Simulation summary

Crystal; Space group; System; Method; Result
BPSe4; I-4; -; r2SCAN+SOC; intrinsic Seebeck coefficient at 900 K 86 uV/K
monoclinic BaZrGe₂O₇; C2, No. 5; -; r2SCAN; "position of the strongest Raman peak 717 cm⁻¹; area percentage of the strongest Raman peak 14; scattering efficiency of the strongest Raman-active phonon 54 ×10⁻⁹ per cm per sr; Raman efficiency summed over all modes 390 ×10⁻⁹ per cm per sr; directionally averaged high-frequency permittivity 3.54"
monoclinic Ga₂CrMoO₆; C2/c, No. 15; temp. 300 K; r2SCAN+U; "median mean free path Λ of thermal energy carriers 170 nm; κ-weighted median phonon speed 3.4 km/s; median phonon scattering time for heat-carrying modes 44 ps"
triclinic V₃O₅; P1̄, No. 2; -; r2SCAN+U; "rms vibrational amplitude of vanadium along a single axis at T = 298 K 0.059 Å; rms vibrational amplitude of oxygen along a single axis at T = 298 K 0.071 Å"